Simulation summary

DFT-r2SCAN gives the (11-20) face of cobalt nickel silicide (Co2NiSi6) [P-3m1] (7.5 Å thick layer) a DOS near EF (about ±0.2 eV) of 0.489 states/eV per atom. DFT-PBEsol predicts that the (010) face of Ti-W-Al compound TiWAl4 [Amm2] (3.8 Å thick layer) has a DOS near EF (about ±0.2 eV) of 0.853 states/eV per atom. DFT-PBE gives the (100) surface of PdNiSi2 [Pmn21] (10.2 Å film) a DOS near EF (about ±0.2 eV) of 0.382 states/eV per atom. optB88-vdW predicts that the (010) face of Ge1 Si1 Zr1 [Fdd2] (4.6 Å thick layer) has a DOS near EF (about ±0.2 eV) of 0.733 states/eV per atom. DFT-PBE predicts that the (110) face of CsCl-type ruthenium monosilicide [Pm-3m] (12.5 Å thick layer) has a DOS near EF (about ±0.2 eV) of 0.311 states/eV per atom. DFT-PBE gives the (11-20) face of vanadium nickel fluoride (VNiF) [R3m] (6.6 Å thick layer) a DOS near EF (about ±0.2 eV) of 0.957 states/eV per atom. DFT-PBE gives the (10-10) surface of TaN [P-62m] (16.3 Å film) a DOS near EF (about ±0.2 eV) of 0.226 states/eV per atom. DFT-PBE predicts that the (311) face of copper (Cu) (8.5 Å thick layer) has a DOS near EF (about ±0.2 eV) of 0.268 states/eV per atom. WC gives L12 LaPb3 a DOS near EF (about ±0.2 eV) of 0.700 states/eV per atom. DFT-PBEsol predicts that the (100) face of platinum nickel silicide (PtNiSi2) [Pmn2_1] (10.5 Å thick layer) has a DOS near EF (about ±0.2 eV) of 0.347 states/eV per atom. DFT-PBEsol predicts that the (010) face of Ta-W-Ag compound TaW3Ag [Cm] (9.1 Å thick layer) has a DOS near EF (about ±0.2 eV) of 0.809 states/eV per atom. DFT-PBE gives As1 Ca1 S1 Y1 [P4/mmm] a DOS near EF (about ±0.2 eV) of 0.034 states/eV per atom. DFT-PBEsol gives the (001) face of B1 zirconium nitride (6.9 Å thick layer) a DOS near EF (about ±0.2 eV) of 0.312 states/eV per atom. DFT-PBE gives the (100) surface of CuSe2 [Pnnm] (10.0 Å film) a DOS near EF (about ±0.2 eV) of 0.564 states/eV per atom. DFT-PBEsol predicts that the (010) face of palladium gold indium antimonide (PdAuIn4Sb4) [C222] (5.9 Å thick layer) (remark: doubtful) has a DOS near EF (about ±0.2 eV) of 0.576 states/eV per atom. DFT (LDA) gives RhPt [P4/mmm] a DOS near EF (about ±0.2 eV) of 1.828 states/eV per atom. DFT-r2SCAN predicts that yttrium iridium carbide (YIrC2) [Amm2] has a DOS near EF (about ±0.2 eV) of 0.223 states/eV per atom and an average Fermi velocity of 4.141 10⁵ m/s. vdW-DF2 predicts that the (110) face of MnP-type nickel monosilicide [Pnma] (8.4 Å thick layer) has a DOS near EF (about ±0.2 eV) of 0.379 states/eV per atom. revPBE gives the (010) face of Ag-Cu-Sn compound AgCu2Sn [P2_1/m] (6.7 Å thick layer) a DOS near EF (about ±0.2 eV) of 0.319 states/eV per atom. rev-vdW-DF2 gives a 2D form of Ga1 Sb3 Se4 Te2 [Cm] (2-layer-thick film) a DOS near EF (about ±0.2 eV) of 0.082 states/eV per atom. DFT (LDA) gives the (0001) surface of C40 TaSi2 [P6222] (10.9 Å film) a DOS near EF (about ±0.2 eV) of 0.694 states/eV per atom. DFT-PBEsol gives the (11-20) face of ordered Ta0.5Nb0.5C [P-6m2] (7.4 Å thick layer) a DOS near EF (about ±0.2 eV) of 0.528 states/eV per atom. DFT-PBEsol gives the (110) face of L10 PtFe [P4/mmm] (3.8 Å thick layer) a DOS near EF (about ±0.2 eV) of 0.961 states/eV per atom, a spin polarization near the Fermi level of -56.48 % and a largest single-site spin moment (m_max) of 3.053 μ_B. DFT-PBE gives the (10-10) face of platinum boride (Pt2B) [P6_3/mmc] (10.2 Å thick layer) a DOS near EF (about ±0.2 eV) of 0.456 states/eV per atom. DFT-PBE gives the (11-20) face of zirconium tungsten nitride (ZrWN2) [P-6m2] (7.3 Å thick layer) a DOS near EF (about ±0.2 eV) of 0.278 states/eV per atom. DFT-PBEsol predicts that the (100) face of titanium gallium antimonide (TiGaSb) [Fdd2] (6.6 Å thick layer) has a DOS near EF (about ±0.2 eV) of 0.912 states/eV per atom. PBE+D3(BJ) gives a sheet of TaWS2Se2 [Pm] (2 layers) a DOS near EF (about ±0.2 eV) of 0.496 states/eV per atom. DFT-PBEsol predicts that a (110) film of CoSi2 (about 8 Å thick, with W for the outermost Si) has a DOS near EF (about ±0.2 eV) of 0.914 states/eV per atom, a spin polarization near the Fermi level of -11.86 % and a largest single-site spin moment (m_max) of 0.266 μ_B. PBE+D3(BJ) gives a 2D form of molybdenum rhenium selenide (MoReSe4) [Cm] (2-layer-thick film) a DOS near EF (about ±0.2 eV) of 0.425 states/eV per atom. DFT-PBE gives the (10-10) surface of AlCu [R-3m] (6.4 Å film) a DOS near EF (about ±0.2 eV) of 0.319 states/eV per atom. WC predicts that the (100) surface of TiRuO4 [Cmmm] (12.9 Å film) has a DOS near EF (about ±0.2 eV) of 0.658 states/eV per atom. DFT-PBE gives the (010) surface of Hf2WTiC4 [C2/m] (4.8 Å film) a DOS near EF (about ±0.2 eV) of 0.492 states/eV per atom.